GaSe (I4/mmm) | M06-SX (remark: doubtful) | calculated band gap 0.36 eV; vs measured: GaSe (phase not stated): band gap = 2.13 eV (0 K)
tetragonal TaZr₄C₅ (I4/m) | DFT-r2SCAN | lattice constant a 7.359 Å | lattice constant c 4.655 Å | density 7.982 g/cm³ | mean distance to the nearest neighbour 2.295 Å
full-Heusler ZrCo2Ga (Fm-3m) | DFT-PBEsol | elastic constant C12 143.9 GPa | elastic constant C44 91.26 GPa | largest spin moment on one atom 0.560 μB | Poisson's ratio (Hill average) 0.316 | longitudinal speed of sound in a polycrystal 5.748 km/s | transverse speed of sound in a polycrystal 2.981 km/s
cubic SnTi₃ (Pm3̄m) | PBEsol+DMFT | largest lasting moment of a d shell in the paramagnet 0.370 μB | largest instantaneous moment of a d shell 1.698 μB | mass enhancement of the quasiparticles 1.345
W2TiMoS8 (P3m1), +1.6% biaxial strain in the (0001) plane | r2SCAN+rVV10 | volume 18.8 Å³ per atom
MoCu5 (P-62m) | PBEsol+SOC | density of states within about 0.2 eV of the Fermi level 0.532 states/eV per atom
trigonal TcAg₂F₆ (P3̄m1) | DFT-r2SCAN | density 6.172 g/cm³ | mean distance to the nearest neighbour 2.078 Å | lattice constant a 5.616 Å | lattice constant c 4.212 Å | mean distance from the Ag site to its 3 nearest neighbours 2.555 Å
A15 RhCr₃ (Pm3̄n), -1% biaxial strain in the (001) plane | r2SCAN-L | volume 12.0 Å³ per atom
hexagonal AlNiPdHf (P6̄m2) | LAK | density of states within about 0.2 eV of the Fermi level 0.530 states/eV per atom
tetragonal Zn₂CuMgO₄ (I4̄2m) | MACE-MPA-0 (machine-learned potential) | shear modulus (Hill average) 27.44 GPa | Young's modulus (Hill average) 76.16 GPa | elastic constant C11 121.9 GPa | elastic constant C12 107.0 GPa | elastic constant C13 105.2 GPa | elastic constant C33 142.4 GPa
K2ZrTiO6 (Cm), +1.6% uniaxial strain along [100] | r2SCAN+rVV10 (remark: doubtful) | hole mass (harmonic mean over directions) 4.641 m_e
orthorhombic V₂CaO₄ (Pnma) | DFT-PBEsol | magnetic moment 0.57 μB per atom